According to SOGGA, the (001) surface of CdO (space group Fm-3m) (16.5 Å film) has an absorbed-to-incident intensity ratio I_abs/I_0 at 589 nm (free-standing film) of 6.278 % and an absorbed-to-incident intensity ratio I_abs/I_0 at 193 nm (free-standing film) of 21.39 %. At the HSE06 hybrid DFT level, La3CuSiSe7 (space group P63) (remark: doubtful: it includes the strain energy of another functional's geometry) shows a ΔH_f of -1.68 eV/atom. According to HISS, the (100) facet of alpha-thorium tetrachloride (6.4 Å film) (remark: doubtful: the cells may differ in a second way, such as a distortion that only some of them made, so their differences needn't come from the stated change) has a calculated bandgap of 6.63 eV. According to r2SCAN meta-GGA, a neutral iridium vacancy (site 1 of 3) in K₃Ir₂O₆ (space group R3̄) (44-atom cell) has a net magnetic moment of the simulation cell (spin only) of 3 Bohr magnetons. According to r2SCAN+SOC, Y₂AuAg₃ (space group P4mm) has an electronic DOS in a window of about ±0.2 eV centered on the Fermi energy of 0.367 states/eV per atom. According to SevenNet-l3i5+D3(BJ) (machine-learned potential), Si₂Sb₂Te₃S₃ (space group P1) has a G_VRH of 10.78 GPa, an isotropic Young's modulus in the Voigt–Reuss–Hill (VRH) scheme of 28.16 GPa, a largest normal-mode wavenumber at the simulation cell's Brillouin-zone center of 535.4 cm^-1, an enthalpy of mixing ΔH_mix from the R3̄ end members SiSbTe₃ and SiSbS₃ of 17.92 meV atom⁻¹ and a ν (Hill average) of 0.306. According to r2SCAN meta-GGA, a neutral cadmium-on-magnesium antisite in ordered Mg₀.₅Cd₀.₅S (space group Pmc2₁) (32-atom cell, from the pure elements) has a defect formation energy of 1.70 eV. At the HSEsol level, a (11-20) film of SrIn2SnO6 (about 11 Å thick (on the ordered crystal's own axes), with Se for the outermost O) shows a CBM depth below vacuum of 4.42 eV.